DFT results

## Sc2InN3 in No. 71, (001) face, t_film = 9.7 Å
GGA-PBE results
electron affinity: 3.03 eV